{"compound": "Pd5Fe", "space_group": "Cmmm", "system": "compare: mixture", "method": "BEEF-vdW", "DFT formation energy E_form (BEEF-vdW) [eV per atom]": -0.099, "σ(ΔE_f) over the BEEF-vdW ensemble [eV per atom]": 0.049, "spread of ΔE = E − E(competing-phase mixture) [meV atom⁻¹]": 3, "ensemble fraction with E < E(competing-phase mixture) [%]": 95}
{"compound": "Ta4N5", "space_group": "I4/m", "system": "compare: mixture", "method": "BEEF-vdW", "DFT formation energy E_form (BEEF-vdW) [eV per atom]": -0.998, "σ(ΔE_f) over the BEEF-vdW ensemble [eV per atom]": 0.218, "spread of ΔE = E − E(competing-phase mixture) [meV atom⁻¹]": 34, "ensemble fraction with E < E(competing-phase mixture) [%]": 12}